DFT results

Crystal & Space group & System & Theory & Result \\
\hline
Sn2SiGeSe8 & Imm2 & - & MACE-MPA-0 (machine-learned potential) & average volume per atom 25.9 Å³/atom \\
ordered Al0.75In0.25P & P-43m & +0.5% biaxial strain in the (001) plane & PBEsol & calculated band gap 1.59 eV \\